* Ni$_{3}$Pb$_{2}$ in R$\bar{3}$m, No. 166: PET-OMat-S (machine-learned potential) (remark: without LO-TO splitting) highest optical phonon frequency at Γ 208 1/cm